Computed values

At the r²SCAN+rVV10 level, Bi3CrSe6 (P2_1/m) shows a nearest neighbours (Cr–Se) of 2.49 Å and a nearest neighbours (Bi–Se) of 2.73 Å. According to DFT (r2SCAN), Ca2YNpN4 (P2/m) has an electrons per atom (filled shells, N 2p) of 4.2 and a band centre from the valence band top (filled shells, N 2p) of -2.74 eV. According to DFT (r2SCAN), PtAg6Au8 (R-3) has a formation energy of 0.0 eV/atom. At the DFT (r2SCAN) level, LaYRhZn (F-43m) shows a mean Bader charge (La) of 1.23 e, a mean Bader charge (Y) of 1.55 e, a mean Bader charge (Rh) of -1.87 e and a mean Bader charge (Zn) of -0.92 e. According to r²SCAN+rVV10 shifted to the HSE06 gap, RbTlBeCl4 (P21/m) has a refractive index at 589 nm (nearly perpendicular to the bc plane) of 1.80, a refractive index at 589 nm (at 3° from c) of 1.82 and a refractive index at 589 nm (along b) of 1.82. According to r²SCAN+rVV10, Gd4SiCl6 (Pbam) has a mean Bader basin volume (Gd) of 18.3 Å³, a mean Bader basin volume (Si) of 30.9 Å³ and a mean Bader basin volume (Cl) of 32.3 Å³. According to DFT (r2SCAN), TiV8W3 (P3m1) has a mean Bader basin volume (Ti) of 10.5 Å³, a mean Bader basin volume (V) of 12.2 Å³ and a mean Bader basin volume (W) of 20.8 Å³. At the DFT (r2SCAN) level, Pr2SiO4Te (Pbcm) shows an electron mass (along c) of 0.61 m_e, an electron mass (along b) of 0.76 m_e and an electron mass (along a) of 4.9 m_e. According to hybrid DFT (HSE06), Na4VO4 (P-1) has a sizes of the largest moments within atomic spheres (V) of 0.71 μB. At the r²SCAN+rVV10 level, Y2NiSb4 (P-4m2) shows a mean Bader basin volume (Y) of 16.2 Å³, a mean Bader basin volume (Ni) of 15.3 Å³ and a mean Bader basin volume (Sb) of 31.1 Å³. According to r²SCAN+rVV10, Ag2PtCl6 (R-3) has a volume of 22 Å³/atom. According to hybrid DFT (HSE06), Li3Ag3P2S8 (P1) has a calculated least direct gap of 3.31 eV and a calculated band gap with spin-orbit coupling of 3.30 eV. At the DFT (r2SCAN) level, LaMgPd2Zn (I-4m2) shows a shear modulus of 19.2 GPa, a Young's modulus of 53.7 GPa, a Poisson ratio of 0.39, a density of 7.24 g/cm³, a hydrostatic bulk modulus of 84.2 GPa and a universal anisotropy index of 0.09. At the DFT (r2SCAN) level, Mn2Rh3Si (Cmmm) shows a formation energy of -0.7 eV/atom. At the DFT (r2SCAN) level, Sr2MgCuZn2 (Ibam) shows an electrons per atom (filled shells, Cu 3d) of 9.9, a band centre from the Fermi level (filled shells, Cu 3d) of -3.00 eV, an electrons per atom (filled shells, Zn 3d) of 10 and a band centre from the Fermi level (filled shells, Zn 3d) of -7.31 eV. According to DFT (r2SCAN), Ho2Al3Si2 (C2/m) has an interband ε2 (3 eV) of 21 and an interband ε2 (5 eV) of 8.9.